Within PBEsol ΔSCF on HSE06+D3(BJ) geometries, an added F atom (bonded to 3 Mo at 2.17 to 2.21 Å; 1.9 Å into the monolayer MoS2 from the interface) at an S vacancy with added 2 F (charge +2; 1.2 Å into the monolayer MoS2 from the interface) in a stack of SiO2 (amorphous) on MoS2 (monolayer) (remark: atoms' shifts narrowly missed their lab check; one small model of the interface; a final state kept from drawing electrons into an empty level) is found to have a F 1s BE with respect to the VBM of monolayer MoS2 (calibrated to one measured peak) of 685.99 eV.
An added F atom (bonded to 1 Ga at 1.87 Å and 1 Al at 2.10 Å with an angle of 120°; 0.5 Å into the amorphous Al2O3 from the interface) at a Ga dangling bond (backed by two As and one O) with added F (charge 0; at the interface) in a stack of overlayer of Al2O3 on (001)-oriented In0.5Ga0.5As terminated by cations was studied in r2SCAN ΔSCF on HSE06 geometries (remark: atoms' shifts narrowly missed their lab check; one small model of the interface; the alloy is an ordered stand-in), where its F 1s core-level energy below the In0.5Ga0.5As valence band maximum, with one-point calibration to experiment equals 684.05 eV.
An F atom (bonded to C; F-C 1.36 Å; one of 3 alike) of intact adsorbed hexafluorobutadiene on bare (10-10) face of AlN (surface concentration Γ = 1.08 nm⁻²) was studied in PBEsol ΔSCF on r2SCAN+rVV10 geometries (remark: its lab check passed, but had no case like this; at best metastable, as a reacted form is lower), where its F 1s binding energy (referenced to the vacuum level of the adsorbate-free surface, calibrated to one measured line) equals 691.58 eV.
An F atom (in F4S, which has no bond to the surface; bonded to S; accepting an H bond from N; one of 2 alike) of reacted SF6 (split into F4S (with no bond to the surface) and 2 × F (on Si)) on Si(100)-(2×1) with every dimer capped by one NH2 and one H, the NH2 groups aligned on one side of the row (surface concentration Γ = 0.85 nm⁻²) was studied in PBEsol ΔSCF on r2SCAN+rVV10 geometries (remark: its lab check passed, but had no case like this; other products may be lower), where its F 1s binding energy (referenced to the vacuum level of the adsorbate-free surface, calibrated to one measured line) equals 690.28 eV.
An F atom (bonded to C, and to Ti of the surface) of intact adsorbed CF3 on bare TiSi2 (001) substrate (C54 phase) (surface concentration Γ = 0.64 nm⁻²) was studied in PBEsol ΔSCF on r2SCAN+rVV10 geometries (remark: its lab check passed, but had no case like this; the thin slab distorts; the surface is metastable, as it has a lower form), where its F 1s BE (vs. E_F, one-point calibration to experiment) equals 687.22 eV.
Within HSE06 ΔSCF on r2SCAN+rVV10 geometries, an F atom (bonded to Mo; F-Mo 1.86 Å) of intact adsorbed MoF6 on hydroxylated (010) face of beta-Ga2O3 bearing 5.8 terminal and 5.8 bridging OH groups per square nanometer (surface concentration Γ = 0.73 nm⁻²) (remark: its lab check passed, but had no case like this; at best metastable, as a reacted form is lower; a bond of the surface opens; less sure, as electrons probably drifted into a level that the hole pulls down) is found to have a F 1s binding energy (referenced to the vacuum level of the adsorbate-free surface, calibrated to one measured line) of 690.21 eV.
Within r2SCAN ΔSCF on r2SCAN+rVV10 geometries, an F atom (in F5W; bonded to W, and to Hf of the surface) of reacted WF6 (split into F5H2NW (with NH2 from the slab, on Hf and O) and F (on Hf)) on aminated monoclinic HfO2(001), with 3.8 bridging NH2 and 3.8 bridging OH per nm² (coverage 0.95 per nm²) (remark: its lab check passed, but had no case like this; the surface is metastable, as it has a lower form; other products may be lower) is found to have a F 1s binding energy (referenced to the vacuum level of the adsorbate-free surface, calibrated to one measured line) of 689.30 eV.
Within HSE06 ΔSCF on r2SCAN+rVV10 geometries, an F atom (in F5W; bonded to W; F-W 1.90 Å; one of 2 alike) of the adsorbed product of the step O-H* + WF6 → O-WF5* + HF on hydroxylated (0001) slab of hexagonal La2O3 (OH coverage: 10.0 nm⁻²) (surface concentration Γ = 0.83 nm⁻²) (remark: its lab check passed, but had no case like this; one of several forms of this termination; the surface is metastable, as it has a lower form; the product may have lower forms; a little less sure, as it converged slowly) is found to have a F 1s binding energy (referenced to the vacuum level of the adsorbate-free surface, calibrated to one measured line) of 687.70 eV.
Within PBEsol ΔSCF on r2SCAN+rVV10 geometries, an F atom (bonded to Ta; F-Ta 1.84 Å) of intact adsorbed TaF5 on pristine NiSi(010) in the Pnma setting with b as the smallest lattice parameter (surface concentration Γ = 0.89 nm⁻²) (remark: its lab check passed, but had no case like this; the thin slab distorts; the surface is metastable, as it has a lower form; partly dissociated, with a bond stretched by over 18%; at best metastable, as a reacted form is lower) is found to have a F 1s BE (vs. E_F, one-point calibration to experiment) of 685.67 eV.
An F atom (bonded to C; one of 3 alike) of intact adsorbed CF3COOH on adsorbate-free Ge(100) with buckled Ge-Ge dimers in a p(2×2) arrangement (surface concentration Γ = 0.78 nm⁻²) was studied in HSE06 ΔSCF on r2SCAN+rVV10 geometries, where its F 1s binding energy (referenced to the vacuum level of the adsorbate-free surface, calibrated to one measured line) equals 692.33 eV.
Within PBEsol ΔSCF on r2SCAN+rVV10 geometries, an F atom (bonded to Zr of the surface) of reacted SF4 (split into F3S (on O and Zr) and F (on Zr)) on clean monoclinic ZrO2(-111) surface (surface concentration Γ = 0.75 nm⁻²) (remark: its lab check passed, but had no case like this; other products may be lower) is found to have a F 1s binding energy (referenced to the vacuum level of the adsorbate-free surface, calibrated to one measured line) of 689.13 eV.
Within r2SCAN ΔSCF on r2SCAN+rVV10 geometries, an F atom (in F4Mo; bonded to Mo; F-Mo 1.83 Å; one of 2 alike) of reacted MoF6 (split into F3Mo (on N) and 3 × F (on Si)) on adsorbate-free β-Si3N4(0001) (surface concentration Γ = 0.67 nm⁻²) (remark: its lab check passed, but had no case like this; the surface is metastable, as it has a lower form; other products may be lower; less sure, as electrons probably drifted into a level that the hole pulls down) is found to have a F 1s binding energy (referenced to the vacuum level of the adsorbate-free surface, calibrated to one measured line) of 691.22 eV.
An F atom (in F4W; bonded to W; one of 4 alike) of the adsorbed product of the step WF5* → WF4* + F* (earlier: WF6 dissociates at its bond to F) on clean Rh(111) surface (surface concentration Γ = 1.01 nm⁻²) was studied in r2SCAN ΔSCF on r2SCAN+rVV10 geometries (remark: its lab check passed, but had no case like this; the product may have lower forms), where its F 1s BE (vs. E_F, one-point calibration to experiment) equals 684.55 eV.
Within PBEsol ΔSCF on r2SCAN+rVV10 geometries, a surface F atom (bonded to Si of the adsorbate; 1.3 Å above the adsorbate-free surface's top heavy atom) beside reacted SiH2I2 (split into FH2ISi (with F from the slab, with no bond to the surface) and I (on Ti)) on fluorinated anatase TiO2 (101) with 5.2 terminal F per nm² plus 5.2 bridging F per nm² (surface concentration Γ = 0.86 nm⁻²) (remark: its lab check passed, but had no case like this; other products may be lower) is found to have a F 1s binding energy (referenced to the vacuum level of the adsorbate-free surface, calibrated to one measured line) of 692.10 eV.
Within r2SCAN ΔSCF on r2SCAN+rVV10 geometries, an F atom (bonded to Zn of the surface; accepting an H bond from O) of reacted NF3 (split into NO (with O from the slab, on O) and 3 × F (on Zn)) on hydroxyl-covered wurtzite-type ZnO(0001) bearing 5.6 bridge-bonded OH groups per square nanometer (surface concentration Γ = 0.92 nm⁻²) (remark: its lab check passed, but had no case like this; the slab has an unscreened polarization field; the slab's own field lowers the top's lines by roughly 0.2 eV against the substrate's; other products may be lower) is found to have a F 1s binding energy (referenced to the vacuum level of the adsorbate-free surface, calibrated to one measured line) of 686.93 eV.
An F atom (bonded to Al of the surface; F-surface Al 1.66 Å) of the adsorbed product of the step WF5* → WF4* + F* (earlier: WF6 dissociates at its bond to F) on clean α-Al2O3(0001) (surface concentration Γ = 0.73 nm⁻²) was studied in HSE06 ΔSCF on r2SCAN+rVV10 geometries (remark: its lab check passed, but had no case like this; the product may have lower forms), where its F 1s binding energy (referenced to the vacuum level of the adsorbate-free surface, calibrated to one measured line) equals 688.41 eV.
An F atom (bonded to S; F-S 1.65 Å; one of 2 alike) of intact adsorbed SF4 on 0.25 ML O(fcc)/Ir(111)-(2×2) (surface concentration Γ = 0.98 nm⁻²) was studied in RPBE ΔSCF on r2SCAN+rVV10 geometries (remark: its lab check passed, but had no case like this; at best metastable, as a reacted form is lower), where its F 1s BE (vs. E_F, one-point calibration to experiment) equals 684.73 eV.
Within PBEsol ΔSCF on r2SCAN+rVV10 geometries, an F atom (in a molecule with no bond to the surface; bonded to C; one of 8 alike) of intact adsorbed octafluorocyclobutane on clean amorphous InGaZnO4 surface (surface concentration Γ = 0.86 nm⁻²) (remark: its lab check passed, but had no case like this; one small patch, and a learned potential made the glass) is found to have a F 1s binding energy (referenced to the vacuum level of the adsorbate-free surface, calibrated to one measured line) of 693.84 eV.
An added F atom (bonded to 1 Hf at 1.94 Å; 0.5 Å into the amorphous HfO2 from the interface) at an O vacancy with added F (charge +1; 0.5 Å into the amorphous HfO2 from the interface) in a stack of HfO2 (amorphous) on WSe2 (monolayer) was studied in r2SCAN ΔSCF on HSE06+D3(BJ) geometries (remark: atoms' shifts narrowly missed their lab check; one small model of the interface; includes a wider rearrangement of the stack; atoms move off their sites), where its F 1s BE with respect to the VBM of monolayer WSe2 (calibrated to one measured peak) equals 683.56 eV.
Within HSE06 ΔSCF on r2SCAN+rVV10 geometries, an F atom (bonded to Si of the surface) of reacted HF (split into F (on Si) and H (on C)) on bare 4H-SiC(11-20) (surface concentration Γ = 0.93 nm⁻²) (remark: other products may be lower) is found to have a F 1s binding energy (referenced to the vacuum level of the adsorbate-free surface, calibrated to one measured line) of 690.49 eV.
Within r2SCAN ΔSCF on r2SCAN+rVV10 geometries, an F atom (bonded to C) of intact adsorbed CF3 on clean Mo(110) surface (surface concentration Γ = 0.89 nm⁻²) (remark: its lab check passed, but had no case like this) is found to have a F 1s BE (vs. E_F, one-point calibration to experiment) of 687.02 eV.
Within HSE06 ΔSCF, an added F atom (bonded to 1 Zr at 2.15 Å and 1 Hf at 2.16 Å with an angle of 108°; 0.8 Å into the orthorhombic Hf0.5Zr0.5O2 from the interface) at an O vacancy with added 2 F (charge 0; 0.7 Å into the orthorhombic Hf0.5Zr0.5O2 from the interface) in a stack of (100)-oriented orthorhombic Hf0.5Zr0.5O2 on amorphous SiO2 (remark: atoms' shifts narrowly missed their lab check; one small model of the interface; the alloy is an ordered stand-in) is found to have a core-level F 1s binding energy (from the valence band maximum of orthorhombic Hf0.5Zr0.5O2, calibrated to one measured line) of 682.51 eV.
Within r2SCAN ΔSCF on r2SCAN+rVV10 geometries, an F atom (bonded to Si; one of 3 alike) of intact adsorbed SiF3 on clean Cu(111) surface (surface concentration Γ = 1.14 nm⁻²) (remark: its lab check passed, but had no case like this) is found to have a F 1s BE (vs. E_F, one-point calibration to experiment) of 685.54 eV.
Within PBEsol ΔSCF on r2SCAN+rVV10 geometries, an F atom (bonded to C; F-C 1.42 Å; one of 3 alike) of intact adsorbed hexafluorobutadiene on clean c-TaN(100) with a distorted structure (surface concentration Γ = 0.65 nm⁻²) (remark: its lab check passed, but had no case like this; the thin slab distorts; the surface is metastable, as it has a lower form; the slab is probably too thin, so it may be 0.4 eV off; at best metastable, as a reacted form is lower) is found to have a F 1s BE (vs. E_F, one-point calibration to experiment) of 686.30 eV.